Crystal; Symmetry; System; Theory; Partial charge on rhodium from Bader analysis [e]; Local magnetic moment on Rh [μB]; V_rel [Å^3]; Closest Rh-Mo contact [Å]; Closest Rh-C contact [Å]
MoC (molybdenum monocarbide); P6̄m2, no. 187; Rh_C defect; DFT-r2SCAN; -0.56; 0; 13.9; 2.29; 2.40